Computed values

Be2CoO3 [Cc]; r²SCAN; net spin moment: 0.00 μ_B/atom
Li7N2F [R-3m]; HSE06; net spin moment: 0.00 μ_B/atom
LaAlH6 [R-3m]; r2SCAN+rVV10; net spin moment: 0.00 μ_B/atom
CuMgTe2 [I-42d]; PBE; net spin moment: 0.00 μ_B/atom
Na3LuSb2 [I-42d]; r²SCAN; net spin moment: 0.00 μ_B/atom
Zn(OH)2·H2O [Fdd2]; r2SCAN+rVV10; net spin moment: 0.00 μ_B/atom
Pb2ZnF6 [Cm]; HSE06; net spin moment: 0.00 μ_B/atom
Na2C2O4 [Immm]; HSE06; net spin moment: 0.00 μ_B/atom
Fe2Cr3O8 [C2/m]; HSE06; net spin moment: 0.15 μ_B/atom
Bi2CuO2Br3 [Imm2]; r2SCANh; net spin moment: 0.00 μ_B/atom
B3AsO6 [C2]; PBE; net spin moment: 0.00 μ_B/atom
LiThI4 [P-1]; r2SCAN+rVV10; net spin moment: 0.00 μ_B/atom